MnFe₂Ga (space group No. 71), (010) surface, 10.0-Å-thick slab | r2SCAN meta-GGA | work function: 4.33 eV
chalcopyrite CuGaTe2 (space group I-42d), Ge substituting for Ga, 1 in 8 | SOGGA11 | substitution energy: 1.31 eV
In₂Al₃P₂As₃ (space group No. 5), (100) surface, 9.1-Å-thick slab | HSE06 hybrid DFT | surface energy: 1.01 J/m²
Ba₆PtS₅ (space group No. 12) | r2SCAN meta-GGA | formation energy: -2.16 eV per atom
Al₂Mo₅ (space group No. 166) | r2SCAN meta-GGA | volume: 15.4 Å³ per atom
Ca₄H₇F (space group No. 215) | PBEsol+D3 | longitudinal speed of sound in a polycrystal: 6.878 km/s | transverse speed of sound in a polycrystal: 4.110 km/s | elastic Debye temperature: 580.5 K
Cr₂CoGaO₆ (space group No. 146) | r2SCAN meta-GGA (remark: doubtful: the cells may be in different spin or electronic states, so their differences needn't come from the stated change) | lattice constant a: 5.001 Å | lattice constant c: 13.47 Å
Hg₂NiTeO₆ (space group No. 148), cadmium substituting for mercury (CdHg), 1/8 substitution | PBEsol+DMFT (remark: not the ground state) | largest lasting moment of a d shell in the paramagnet: 1.865 μB | largest instantaneous moment of a d shell: 1.904 μB
BaPdO3 (space group C2/m), (010) surface, 8.4 Å film | HISS (remark: doubtful: it includes the strain energy of another functional's geometry) | surface energy: 0.80 J/m²
Ba3Sc2O7 (space group I4/mmm), neutral O vacancy (site 3 of 3), 24-atom cell, from the pure elements | r2SCAN meta-GGA | formation energy: -0.19 eV
Ca₂Au₄AgGa₃ (space group No. 115), aluminum substituting for gallium (AlGa) (8-fold site), 16.7% Al doping | DFT (PBEsol) | density of states within about 0.4 eV of the Fermi level: 0.415 states/eV per atom
CaPtGa₂, film, in (010) orientation,, about 10 Å thick, with strontium in place of the outermost calcium | HSE06 hybrid DFT | work function: 2.32 eV